Calculated properties

Task: estimate the CCSD(T)//ωB97X-D3(BJ) result for the gas-phase dissociation Y(MeCp) → Y + MeCp (remark: not checked against measurements; a ground state's spin is unsure; an atom's spin-orbit lowering may be too small).
Answer: bond strength (BDE, 0 K) 4.21 eV

Task: estimate the CCSD(T)//ωB97X-D3(BJ) result for the gas-phase dissociation GeHMeCl → GeMeCl + H (remark: not checked against measurements).
Answer: bond strength (BDE, 0 K) 1.84 eV

Q: What does ωB97M-V//ωB97X-D3(BJ) give for the gas-phase dissociation Ni(C2Me2)(CO)3 → Ni(C2Me2)(CO)2 + CO (C2Me2: 2-butyne) (remark: not checked against measurements)?
A: The bond strength (BDE, 0 K) is 0.33 eV.

Q: What does ωB97M-V//ωB97X-D3(BJ) give for the gas-phase dissociation BCl2(NCO) → BCl2 + NCO (remark: not checked against measurements)?
A: The bond strength (BDE, 0 K) is 5.75 eV.